DFT results

Formula; Space group; Case; Method; Remark; Result
Fe5Ni; P4/mmm, #123; -; r2SCAN-L; not the ground state; "density of states within about 0.2 eV of the Fermi energy 0.769 states/eV per atom; near-E_F spin polarization -48.68 %; maximum spin magnetic moment on a single atom 2.661 μB"
CoNiGeSi3; R3m, #160; +1.6% uniaxial strain along [0001], other dimensions held; vdW-DF2; -; "density of states within about 0.2 eV of the Fermi energy 0.304 states/eV per atom; energy difference ΔE with respect to the unstrained lattice 1.597 meV atom⁻¹; longitudinal stress in uniaxial tension (+) or compression (−) 2.030 GPa"